Simulation summary

[GGA-PBEsol] Os-Al compound OsAl (space group Pm3̄m), anti-site disordering, long-range order parameter S = 0.00, with 1 fully ordered and 0 fully disordered (remark: the lattice partly rebuilt itself on relaxing; a cell changed shape, which a film might not allow): density = 12.7 g/cm³, volume change from the perfect crystal with as many sites (uncertain by 0.5 points or more) = 5.6 %
[GGA-PBEsol] Al₃Sc (scandium trialuminide) (space group Pm3̄m), randomly located oxygen interstitial defects (O_i), c = 5.8/100 per lattice site: density = 3.07 g/cm³, volume change from the perfect crystal with as many sites (uncertain by 0.5 points or more) = 3.5 %
[r2SCAN+rVV10] P21/c monoclinic phase of Hf₀.₅Zr₀.₅O₂ with Si dopants occupying 6.25% of cation sites, σ = 0, single SQS configuration, Hf₁₅Zr₁₅Si₂O₆₄: density = 7.704 g/cm³, effective polar phonon frequency = 353 cm-1
[rev-vdW-DF2] solid Ga(C7H9O2)3 (C7H9O2 has SMILES CC(=O)C1=C([O-])CCC1), hypothetical P21/c molecular crystal with 4 formula units in the primitive cell, packing taken from the Al analog: density = 1.556 g/cm³, lattice constant along the unique axis = 15.536 Å
[r2SCAN+rVV10] barium-doped ZrO₂ in the polar Pca2_1 phase, Ba on 6.25% of cation sites with compensating V_O on 3.12% of O sites, film orientation (111), -2% biaxial strain, Zr₃₀Ba₂O₆₂ simulation cell, one quasi-random structure: density = 6.154 g/cm³, effective polar phonon frequency = 299 cm-1
[r2SCAN+rVV10] monoclinic HfO₂, space group P21/c, doped with scandium (6.25% of cation sites) and containing 1.56% compensating oxygen vacancies, in-plane lattice fixed to the polar phase's (111) plane at 0% biaxial strain, most stable orientation of this phase, one Hf₃₀Sc₂O₆₃ special quasirandom structure (remark: the monoclinic phase is strongly distorted): density = 9.605 g/cm³, effective polar phonon frequency = 278 cm-1
[rev-vdW-DF2] solid In(C5H15N2Si)3 (C5H15N2Si has SMILES CN(C)[N-][Si](C)(C)C), molecular crystal, space group P-1, 4 formula units per primitive cell: density = 1.266 g/cm³
[r2SCAN+rVV10] La₂O₃ glass, across 5 models of 105 atoms each (remark: a learned potential made the glass): density = 6.20 g/cm³
[r2SCAN+rVV10] wurtzite AlN with Lu on 41.7% of the cation sites, stress-free, one quasi-random Al28Lu20N48 cell: density = 6.759 g/cm³, effective polar phonon frequency (perpendicular to c) = 560 cm-1, effective polar phonon frequency (along c) = 467 cm-1
[r2SCAN+rVV10] monoclinic Hf₀.₅Zr₀.₅O₂, space group P21/c, doped with magnesium (3.12% of cation sites) and containing 1.56% compensating oxygen vacancies, in-plane lattice fixed to the polar phase's (001) plane at -3% biaxial strain, most stable orientation of this phase, one Zr₁₆Hf₁₅MgO₆₃ special quasirandom structure: density = 8.075 g/cm³, effective polar phonon frequency = 373 cm-1
[r2SCAN+rVV10] monoclinic (P21/c) HfO2 with Mg on 3.12% of the cation sites and compensating vacancies on 1.56% of the O sites, clamped to the polar phase's (001) plane at +3% biaxial strain, in its own lowest orientation, one quasi-random Hf31MgO63 cell: density = 9.800 g/cm³, effective polar phonon frequency = 336 cm-1
[rev-vdW-DF2] solid Hf(C15H27NSi)(C5H5)(Me) (C15H27NSi has SMILES Cc1c(C)c(C)[c-]([Si](C)(C)[N-]C(C)(C)C)c1C), molecular crystal, space group Pna21, 4 formula units per primitive cell, hypothetical packing copied from the Zr analogue, an ordered model of a disordered crystal: density = 1.616 g/cm³, shortest lattice constant = 10.197 Å, middle lattice constant = 13.077 Å, longest lattice constant = 15.660 Å
[r2SCAN+rVV10] monoclinic (P21/c) Hf0.5Zr0.5O2 with Te on 3.12% of the cation sites, stress-free, one quasi-random Zr16Hf15TeO64 cell: density = 7.869 g/cm³, effective polar phonon frequency = 343 cm-1
[r2SCAN+rVV10] wurtzite GaN alloyed with In at 50% of the cation sites, σ = 0, single SQS configuration, Ga₂₄In₂₄N₄₈: density = 6.659 g/cm³, effective polar phonon frequency (perpendicular to c) = 502 cm-1, effective polar phonon frequency (along c) = 478 cm-1
[r2SCAN+rVV10] Ca-Sn co-doped wurtzite GaN with 16.7% Ca and 16.7% Sn on the cation sites, σ = 0, single SQS configuration, Ga₃₂Ca₈Sn₈N₄₈: density = 5.623 g/cm³, effective polar phonon frequency (perpendicular to c) = 489 cm-1, effective polar phonon frequency (along c) = 448 cm-1
[r2SCAN+rVV10] cobalt-doped ZrO₂ in the polar Pca2_1 phase, Co on 3.12% of cation sites with compensating V_O on 1.56% of O sites, σ = 0, single SQS configuration, Zr₃₁CoO₆₃: density = 5.965 g/cm³, effective polar phonon frequency = 303 cm-1
[GGA-PBEsol] TiSi₂ (titanium disilicide) (space group Fddd), randomly located silicon vacancy defects (V_Si), 18% of Si sites, equivalent to 11.9 per 100 total lattice sites (remark: the lattice partly rebuilt itself on relaxing; a cell changed shape, which a film might not allow; not fully relaxed): density = 4.00 g/cm³, volume change from the perfect crystal with as many sites (uncertain by 0.5 points or more) = -5.5 %
[r2SCAN+rVV10] P21/c monoclinic phase of Hf₀.₅Zr₀.₅O₂ with Ce dopants occupying 3.12% of cation sites, σ = 0, single SQS configuration, Zr₁₆Hf₁₅CeO₆₄: density = 7.884 g/cm³, effective polar phonon frequency = 344 cm-1
[r2SCAN+rVV10] tetragonal (P42/nmc) ZrO2 with S on 3.12% of the anion sites, fully relaxed Zr₃₂O₆₂S₂ supercell (remark: the tetragonal cell is distorted, and is tetragonal only on average): density = 5.945 g/cm³, effective polar phonon frequency = 199 cm-1
[r2SCAN+rVV10] wurtzite ZnO with Li on 4.17% of the cation sites and Al on 4.17% of the cation sites, stress-free, one quasi-random Zn44Li2Al2O48 cell: density = 5.552 g/cm³, effective polar phonon frequency (perpendicular to c) = 408 cm-1, effective polar phonon frequency (along c) = 385 cm-1
[rev-vdW-DF2] solid Os3(C5HF6N2)(CO)10H (C5HF6N2 has SMILES FC(F)(F)c1cc(C(F)(F)F)[n-]n1), molecular solid crystallizing in P21/c, primitive cell containing 4 formula units: density = 3.279 g/cm³, lattice constant along the unique axis = 7.582 Å
[rev-vdW-DF2] solid Ti(C4H10Se)2Cl4 (C4H10Se has SMILES CC[Se]CC), molecular solid crystallizing in P21/c, primitive cell containing 4 formula units: density = 1.833 g/cm³, lattice constant along the unique axis = 13.019 Å
[r2SCAN+rVV10] Ti-substituted ZrO₂ with the tetragonal P42/nmc structure and an Ti cation fraction of 6.25%, in-plane lattice fixed to the polar phase's (111) plane at -2% biaxial strain, most stable orientation of this phase, one Zr₃₀Ti₂O₆₄ special quasirandom structure: density = 5.984 g/cm³, effective polar phonon frequency = 226 cm-1
[GGA-PBEsol] Ta (space group Im-3m), randomly placed interstitial B atoms, 12.0 per 100 lattice sites: density = 16.2 g/cm³, volume change from the perfect crystal with as many sites (uncertain by 0.5 points or more) = 6.8 %